First-principles data

formula  case  functional  total spin-up minus spin-down population of the Be atoms [electrons]  total spin-up minus spin-down population of the C atoms [electrons]  total spin-up minus spin-down population of the Sc atoms [electrons]  total spin-up minus spin-down population of the Si atoms [electrons]
4H-SiC  Sc–Be complex (ScSi–BeSi), 4H polytype, charge 0, spin 1/2, on the quasi-cubic site of Si and the quasi-cubic site of Si, about C1 symmetry  HSE06 hybrid DFT  0.12  0.71  0.03  0.14